Calculated properties

AlGa3Sb4 (Pm) | r2SCAN | maximum zone-centre vibrational frequency of the computational cell: 318.0 cm-1